{"compound": "SnGeSi2O8", "space_group": "Imm2, no. 44", "method": "DFT-LDA", "electron band mass [m0]": 0.31}
{"compound": "Y5AlN6", "space_group": "P31m", "method": "GGA-PBEsol", "electron band mass [m0]": 0.71}
{"compound": "BST50 (BaSrTi2O6)", "space_group": "P4/mmm, no. 123", "system": "+2.4% uniaxial deformation along [100]", "method": "GGA-PBE", "electron band mass [m0]": 0.58}
{"compound": "LuTlTe2 (lutetium thallium telluride)", "space_group": "I4/mcm, no. 140", "method": "mBJ", "electron band mass [m0]": 0.31}
{"compound": "InBN2", "space_group": "P3m1, no. 156", "method": "GGA-PBEsol", "electron band mass [m0]": 0.17}
{"compound": "AlB3N4", "space_group": "Imm2, no. 44", "method": "GFN1-xTB (tight binding)", "remark": "doubtful: it relaxed to a cell whose proportions differ from the given one's by over 8%", "electron band mass [m0]": 1.39}
{"compound": "Zn4S3Se", "space_group": "Pm, no. 6", "system": "+0.75% uniaxial deformation along [001]", "method": "GGA-PBEsol", "electron band mass [m0]": 0.15}
{"compound": "ScBi2GaO6 (scandium bismuth gallium oxide)", "space_group": "R3, no. 146", "system": "at the lattice parameters of ScBi2AlO6", "method": "GGA-PBEsol", "electron band mass [m0]": 0.64}